DFT results

Q: What does AM05 give for titanium orthosilicate (F4̄3m, cubic) (initial space group I4̄)?
A: The energy relative to the F4̄3m phase is 0.00 meV/atom.

Q: What does SCAN give for Mo₄AlSe₈ (R3m, rhombohedral) (remark: doubtful: it includes the strain energy of another functional's geometry)?
A: The energy relative to the F4̄3m phase is -9.96 meV/atom.